{"formula": "InP", "sg": "F-43m, #216", "case": "In-site As in the core of the 90° In-core Shockley partial, Burgers vector 1/6⟨112⟩, line along ⟨110⟩, glide plane (111), core structure: glide set, with the double-period reconstruction, one defect per 16.7 Å of line", "xc": "DFT (r2SCAN)", "distance between As and its closest neighboring atom at the core, charge +2 [Å]": 2.36, "Löwdin charge on As at the dislocation core in charge state +2 [e]": 0.22, "distance from the dislocation core center to the most stable site, q = +2 [Å]": 3.0, "ΔV/V (Voronoi) of its most favorable site in the clean core (q = +2) [%]": 8.8}